Computed values

Within DFT (r2SCAN), As at the Mn position in Mn1 N1 in I4/mmm (on 1 of 16 sublattice sites) is found to have a density of states within about 0.4 eV of the Fermi level of 0.298 states/eV per atom, a spin polarisation near the Fermi level of 8.15 %, a net spin moment of the cell of 2.516 μB and a largest spin moment on one atom of 3.875 μB.

Within DFT (r2SCAN), Pt substituting for Ir (next to 6 Ir, 4 Mg and 4 Zr) in MgZr2Ir3 in P4/mmm (1 in 12) is found to have a density of states within about 0.4 eV of the Fermi level of 0.489 states/eV per atom.